Simulation summary

amorphous In-Ga oxide (In:Ga = 1:5), O atom (bonded to 3 Ga; 3.64 Å from the defect) at interstitial H (charge -1; as a hydroxyl; nearest metals Ga at 2.5 Å, Ga at 2.5 Å, Ga at 2.6 Å, Ga at 2.6 Å and Ga at 3.0 Å) by HSE06 on r2SCAN geometries (remark: such values missed their lab check; a learned potential made the glass; metals trap two of the electrons, and in HSE06 such forms are almost never as stable as charge +1) => ¹⁷O quadrupolar coupling constant C_Q 5.33 MHz
amorphous multicomponent oxide with In, Ga and Zn cations in a mole ratio of 1:1:2, O atom (bonded to 1 In, 1 Ga and 1 Zn; to 1 In, 2 Ga and 1 Zn without the defect; 3.09 Å from the defect) at an O vacancy (charge +2; the missing O was bonded to 1 In and 2 Ga; nearest metals Ga at 1.8 Å, In at 2.4 Å, Ga at 2.7 Å, Ga at 3.2 Å and In at 3.6 Å) by LAK on r2SCAN geometries (remark: such values missed their lab check; a learned potential made the glass) => ¹⁷O quadrupolar coupling constant C_Q 3.77 MHz
non-crystalline InGaZnO4, O atom (bonded to 2 In, 1 Ga and 1 Zn; 2.80 Å from the defect) at an O vacancy holding one H (charge -1; as H on metal; the missing O was bonded to 3 In; nearest metals In at 1.7 Å, In at 1.8 Å, In at 2.2 Å, Zn at 3.1 Å and In at 3.2 Å) by LAK on r2SCAN geometries (remark: such values missed their lab check; a learned potential made the glass; it may ionize in a larger cell; metals trap two of the electrons, and in HSE06 such forms are almost never as stable as charge +1) => ¹⁷O quadrupolar coupling constant C_Q -1.87 MHz
amorphous In-Zn oxide (In:Zn = 5:1), O atom (bonded to 3 In; 2.99 Å from the defect) at interstitial H (charge -1; as a hydroxyl; nearest metals In at 2.7 Å, In at 2.7 Å, In at 2.9 Å, In at 3.3 Å and In at 3.3 Å) by LAK on r2SCAN geometries (remark: such values missed their lab check; a learned potential made the glass; metals trap two of the electrons, and in HSE06 such forms are almost never as stable as charge +1; includes a lasting rearrangement of the glass) => ¹⁷O quadrupolar coupling constant C_Q 3.27 MHz